[r²SCAN0] Al2SbBi in P-4m2: calculated E_g = 2.1 eV
[r²SCAN+D4] ordered Ag2Te0.5Se0.5 in P21: calculated E_g = 0.0 eV
[r²SCAN] GeSi2 in P3m1, -2.4% uniaxial strain along [0001]: calculated E_g = 0.5 eV
[HSE] ordered K0.2Na0.8Br in R-3m, in the unit cell of KNa4Cl5: calculated E_g = 5.9 eV
[PBEsol+D3] AgInGa4S4Se4 in P-42m: calculated E_g = 0.4 eV
[PBEsol+SOC] V2MoIr in Fm-3m: calculated E_g = 0.0 eV
[TPSS] ZrTiSnSe6 in P3m1, +1% uniaxial deformation along [0001] (remark: doubtful: the gap is so narrow that the bands may be crossed or inverted): calculated E_g = 0.1 eV
[HISS] BaPtGaSn2 in I4mm: calculated E_g = 0.0 eV
[SG4] Ga3NSb2 in F222: calculated E_g = 0.0 eV
[HSE] CaZnAl in P-62m: calculated E_g = 0.0 eV
[HSE12s] BaGeAs2O8 in C2/m: calculated E_g = 5.5 eV
[BLYP] ordered Sc0.5In0.5N in C2/m: calculated E_g = 1.5 eV
[WC] Mo3Rh2Cu3 in P-4m2: calculated E_g = 0.0 eV
[HSE] ordered Al0.25In0.25Ga0.5As0.75Sb0.25 in Amm2, (001) biaxial strain, ε = +3%: calculated E_g = 0.3 eV
[evGW0@PBEsol] BeTe in P-3m1: calculated E_g = 2.9 eV [observed: BeTe (zinc blende, F-43m): band gap 2.8 eV (300 K, indirect, optical reflection)]
[BEEF-vdW] BaMgCu2P2 in P-3m1, -0.5% biaxial strain in the (11-20) plane: calculated E_g = 0.0 eV
[HSE] MnRh2 in C2/m, on the lattice of MnPd2: calculated E_g = 0.0 eV
[LDA] TaRuSb in F-43m, +1.2% uniaxial strain along [001]: calculated E_g = 0.5 eV
[HSE] V4GaSn in P4/mmm: calculated E_g = 0.0 eV
[WC] ZrRhPtPd in Pmmm: calculated E_g = 0.0 eV
[HSE] BaPdAgSnGe in Imm2: calculated E_g = 0.0 eV
[GGA-PBEsol] BaGeN in R-3m: calculated E_g = 0.0 eV
[r²SCAN+D3(BJ)] Cs2KAl3Bi3H3 in R3: calculated E_g = 1.0 eV
[HSE06+D3(BJ)] ordered GeS0.5Te1.5 in Cm: calculated E_g = 0.3 eV